Calculated properties

Calculations on SnGeTe glass (atomic ratio Sn:Ge:Te = 8:39:53) with r²SCAN+rVV10 (remark: a learned potential made the glass; this method failed its lab check; its conductivities tend to be low) yield a κAF(300 K) of 0.163 W/mK and a thermal diffusivity α at 300 K of 0.126 mm²/s.
Calculations on amorphous Hf70La23Al7 oxynitride with 43% N with r²SCAN+rVV10 (remark: a learned potential made the glass; this method failed its lab check; its conductivities tend to be low) yield a κAF(300 K) of 0.733 W/mK and a thermal diffusivity α at 300 K of 0.321 mm²/s.
Calculations on SiC0.754 glass (ρ = 2.589 g/cm³) with r²SCAN+rVV10 (remark: a learned potential made the glass; this method failed its lab check; its conductivities tend to be low) yield a κAF(300 K) of 1.08 W/mK and a thermal diffusivity α at 300 K of 0.552 mm²/s.
Calculations on Si–La–Zr–O–N glass (18.8 at.% Si, 9 at.% La, 8.3 at.% Zr, 56.2 at.% O and 7.7 at.% N) with r²SCAN+rVV10 (remark: a learned potential made the glass; this method failed its lab check; its conductivities tend to be low) yield a κAF(300 K) of 0.708 W/mK and a thermal diffusivity α at 300 K of 0.341 mm²/s.
Calculations on Al–Si–O glass (19.8 at.% Al, 16.8 at.% Si and 63.4 at.% O) with r²SCAN+rVV10 (remark: a learned potential made the glass; this method failed its lab check; its conductivities tend to be low) yield a κAF(300 K) of 1.06 W/mK and a thermal diffusivity α at 300 K of 0.518 mm²/s.
With r²SCAN+rVV10, we obtain for amorphous Ge25Sb25Se50 (remark: a learned potential made the glass; this method failed its lab check; its conductivities tend to be low) a κAF(300 K) of 0.169 W/mK and a thermal diffusivity α at 300 K of 0.122 mm²/s.
Calculations on AsSeS glass (atomic ratio As:Se:S = 45:38:17) with r²SCAN+rVV10 (remark: a learned potential made the glass; this method failed its lab check; its conductivities tend to be low) yield a κAF(300 K) of 0.154 W/mK and a thermal diffusivity α at 300 K of 0.111 mm²/s.
Calculations on GeAsTe glass (atomic ratio Ge:As:Te = 38:31:31) with r²SCAN+rVV10 (remark: a learned potential made the glass; this method failed its lab check; its conductivities tend to be low) yield a κAF(300 K) of 0.171 W/mK and a thermal diffusivity α at 300 K of 0.123 mm²/s.
Calculations on AsSbSeS glass (atomic ratio As:Sb:Se:S = 17:50:24:9) with r²SCAN+rVV10 (remark: a learned potential made the glass; this method failed its lab check; its conductivities tend to be low) yield a κAF(300 K) of 0.169 W/mK and a thermal diffusivity α at 300 K of 0.125 mm²/s.
With r²SCAN+rVV10, we obtain for SbTeSe glass (atomic ratio Sb:Te:Se = 30:38:32) (remark: a learned potential made the glass; this method failed its lab check; its conductivities tend to be low) a κAF(300 K) of 0.157 W/mK and a thermal diffusivity α at 300 K of 0.129 mm²/s.
Calculations on In–Si–Al–Zn–O glass (21.2 at.% In, 9.7 at.% Si, 5 at.% Al, 2.7 at.% Zn and 61.4 at.% O) with r²SCAN+rVV10 (remark: a learned potential made the glass; this method failed its lab check; its conductivities tend to be low) yield a κAF(300 K) of 0.667 W/mK and a thermal diffusivity α at 300 K of 0.289 mm²/s.
Calculations on amorphous Ge48Si16S36 with r²SCAN+rVV10 (remark: a learned potential made the glass; this method failed its lab check; its conductivities tend to be low) yield a κAF(300 K) of 0.292 W/mK and a thermal diffusivity α at 300 K of 0.188 mm²/s.
Calculations on Si–Mg–Ge–O glass (23.6 at.% Si, 7.1 at.% Mg, 5 at.% Ge and 64.3 at.% O) with r²SCAN+rVV10 (remark: a learned potential made the glass; the cells have voids; this method failed its lab check; its conductivities tend to be low) yield a κAF(300 K) of 0.855 W/mK and a thermal diffusivity α at 300 K of 0.462 mm²/s.
Calculations on Si–Mg–O glass (30.8 at.% Si, 3.8 at.% Mg and 65.4 at.% O) with r²SCAN+rVV10 (remark: a learned potential made the glass; this method failed its lab check; its conductivities tend to be low) yield a κAF(300 K) of 0.970 W/mK and a thermal diffusivity α at 300 K of 0.560 mm²/s.
With r²SCAN+rVV10, we obtain for GeTeSe glass (atomic ratio Ge:Te:Se = 16:34:50) (remark: a learned potential made the glass; this method failed its lab check; its conductivities tend to be low) a κAF(300 K) of 0.129 W/mK and a thermal diffusivity α at 300 K of 0.106 mm²/s.
With r²SCAN+rVV10, we obtain for amorphous Zr51Ti39Hf10 oxide (remark: a learned potential made the glass; this method failed its lab check; its conductivities tend to be low) a κAF(300 K) of 1.03 W/mK and a thermal diffusivity α at 300 K of 0.400 mm²/s.
Calculations on amorphous Ta93Lu7 oxide with r²SCAN+rVV10 (remark: a learned potential made the glass; this method failed its lab check; its conductivities tend to be low) yield a κAF(300 K) of 0.670 W/mK and a thermal diffusivity α at 300 K of 0.303 mm²/s.
With r²SCAN+rVV10, we obtain for Zr–Ti–O glass (20.7 at.% Zr, 12.7 at.% Ti and 66.7 at.% O) (remark: a learned potential made the glass; this method failed its lab check; its conductivities tend to be low) a κAF(300 K) of 1.08 W/mK and a thermal diffusivity α at 300 K of 0.415 mm²/s.
With r²SCAN+rVV10, we obtain for Ga–Hf–O glass (37.2 at.% Ga, 2.4 at.% Hf and 60.5 at.% O) (remark: a learned potential made the glass; this method failed its lab check; its conductivities tend to be low) a κAF(300 K) of 0.903 W/mK and a thermal diffusivity α at 300 K of 0.346 mm²/s.
Calculations on Al–Si–Na–O glass (22.1 at.% Al, 11.7 at.% Si, 6.4 at.% Na and 59.8 at.% O) with r²SCAN+rVV10 (remark: a learned potential made the glass; this method failed its lab check; its conductivities tend to be low) yield a κAF(300 K) of 1.01 W/mK and a thermal diffusivity α at 300 K of 0.485 mm²/s.
With r²SCAN+rVV10, we obtain for amorphous Si72Ca16P6Ti6 oxide (remark: a learned potential made the glass; this method failed its lab check; its conductivities tend to be low) a κAF(300 K) of 0.825 W/mK and a thermal diffusivity α at 300 K of 0.454 mm²/s.
Calculations on Al–Si–O glass (18.2 at.% Al, 18.2 at.% Si and 63.6 at.% O) with r²SCAN+rVV10 (remark: a learned potential made the glass; this method failed its lab check; its conductivities tend to be low) yield a κAF(300 K) of 1.02 W/mK and a thermal diffusivity α at 300 K of 0.520 mm²/s.
With r²SCAN+rVV10, we obtain for Al–P–O glass (27.3 at.% Al, 9.1 at.% P and 63.6 at.% O) (remark: a learned potential made the glass; this method failed its lab check; its conductivities tend to be low) a κAF(300 K) of 1.11 W/mK and a thermal diffusivity α at 300 K of 0.502 mm²/s.
With r²SCAN+rVV10, we obtain for amorphous Ta52Ba19La17Ge12 oxide (remark: a learned potential made the glass; this method failed its lab check; its conductivities tend to be low) a κAF(300 K) of 0.589 W/mK and a thermal diffusivity α at 300 K of 0.278 mm²/s.
Calculations on Zn–Mg–Ga–O glass (39.1 at.% Zn, 5.4 at.% Mg, 4.4 at.% Ga and 51.1 at.% O) with r²SCAN+rVV10 (remark: a learned potential made the glass; this method failed its lab check; its conductivities tend to be low) yield a κAF(300 K) of 0.774 W/mK and a thermal diffusivity α at 300 K of 0.288 mm²/s.
With r²SCAN+rVV10, we obtain for SiN:H glass (40 at.% Si, 50 at.% N and 10 at.% H, ρ = 2.869 g/cm³) (remark: a learned potential made the glass; this method failed its lab check; its conductivities tend to be low) a κAF(300 K) of 1.36 W/mK and a thermal diffusivity α at 300 K of 0.654 mm²/s.
With r²SCAN+rVV10, we obtain for amorphous Ge28In18Se54 (remark: a learned potential made the glass; this method failed its lab check; its conductivities tend to be low) a κAF(300 K) of 0.204 W/mK and a thermal diffusivity α at 300 K of 0.139 mm²/s.
Calculations on Zr–Si–Ba–O glass (22 at.% Zr, 8 at.% Si, 4.9 at.% Ba and 65 at.% O) with r²SCAN+rVV10 (remark: a learned potential made the glass; this method failed its lab check; its conductivities tend to be low) yield a κAF(300 K) of 0.744 W/mK and a thermal diffusivity α at 300 K of 0.340 mm²/s.
With r²SCAN+rVV10, we obtain for GaSbTe glass (atomic ratio Ga:Sb:Te = 23:30:47) (remark: a learned potential made the glass; this method failed its lab check; its conductivities tend to be low) a κAF(300 K) of 0.149 W/mK and a thermal diffusivity α at 300 K of 0.122 mm²/s.
With r²SCAN+rVV10, we obtain for amorphous Zr57Ta27Al16 oxide (remark: a learned potential made the glass; this method failed its lab check; its conductivities tend to be low) a κAF(300 K) of 0.926 W/mK and a thermal diffusivity α at 300 K of 0.378 mm²/s.
With r²SCAN+rVV10, we obtain for Zn–In–Sn–Ga–O glass (16.5 at.% Zn, 11.5 at.% In, 10.3 at.% Sn, 2.9 at.% Ga and 58.8 at.% O) (remark: a learned potential made the glass; this method failed its lab check; its conductivities tend to be low) a κAF(300 K) of 0.763 W/mK and a thermal diffusivity α at 300 K of 0.301 mm²/s.
Calculations on amorphous Al56Si44 oxynitride with 44% N with r²SCAN+rVV10 (remark: a learned potential made the glass; this method failed its lab check; its conductivities tend to be low) yield a κAF(300 K) of 1.34 W/mK and a thermal diffusivity α at 300 K of 0.602 mm²/s.